formula  symmetry  method  cross-section at the first peak of the Cl K edge by the Bethe-Salpeter equation [Mb]
ClF3  Pnma  the Bethe-Salpeter equation for an X-ray absorption spectrum (on r2SCAN's bands)  0.62